Calculated properties

## rhombohedral Cd4 Se3 Te1 in R3m
r2SCAN+rVV10 results
elastic shear modulus: 14 GPa
E: 39 GPa

## Ge2MoN4 in P21/m
r2SCAN results
volume: 11.4 Å³ per atom

## rhombohedral Cr1 Fe2 Ga1 O6 in R3
r2SCAN+U results
volume: 9.9 Å³ per atom

## orthorhombic B2 Co1 Fe1 Ni2 in Fmm2, double counting: fixed, bands: r2scan, kelvin: 600
r2SCAN+DMFT at 600 K with a fixed double counting, paramagnetic results
PM-state E_gap (DMFT): 0.0 eV
maximum persistent local magnetic moment along one axis in the paramagnetic state (DMFT): 1.05 μ_B
maximum DMFT instantaneous local moment √⟨m_z²⟩: 2.00 μ_B

## monoclinic Fe3 Ga5 O12 in P2₁
r2SCAN results
volume: 10.3 Å³ per atom

## NaMoAsS in R3m
r2SCAN+rVV10 results
total magnetic moment per atom: 0.00 Bohr magnetons per atom

## orthorhombic Mo1 Ni1 O6 Ti1 in Pbcn
r2SCAN+U results
mass density: 5.22 g cm⁻³
energy relative to competing phases: 84 meV/atom

## monoclinic Co1 Ni1 Se4 in P2₁/c
PBEsol results
mass density: 7.45 g cm⁻³
energy relative to competing phases: 18 meV/atom
N(EF): 0.68 per eV per atom

## Co4Pt5Sb in P4/m, double counting: fixed, kelvin: 600
r2SCAN+DMFT at 600 K with a fixed double counting, paramagnetic results
PM-state E_gap (DMFT): 0.0 eV

## trigonal F6 Fe1 Mn1 in P3̄
HSE06 results
volume: 15.4 Å³ per atom

## trigonal Hf1 O6 Ru1 Zn1 in P321
r2SCAN results
formation energy: -1.95 eV per atom

## triclinic Al4 F22 H8 N2 Rb3 Ta1 in P1, start: r²SCAN
G0W0@r2SCAN results
smallest direct energy gap from single-shot GW with r²SCAN orbitals and eigenvalues: 10.03 eV
minimum direct gap minus fundamental gap from G0W0 on top of r2SCAN: 0.00 eV

## Pa2Se3 in Pnma
r2SCAN results
calculated energy gap: 0.00 eV

## orthorhombic Co1 Ge1 Rh1 in Pnma
PBEsol results
elastic shear modulus: 72 GPa
E: 195 GPa

## hexagonal B1 Co6 Si2 in P6̄2m
r2SCAN results
total magnetic moment per atom: 0.00 Bohr magnetons per atom

## monoclinic K2 Te8 Ti5 in Pm
r2SCAN results
mass density: 5.25 g cm⁻³
cohesive energy Ec: 3.81 eV per atom
N(EF): 0.295 per eV per atom